Computed values

DFT-r2SCAN gives the (0001) surface of CaYIn in P63/mmc a surface energy γ of 0.88 J/m^2.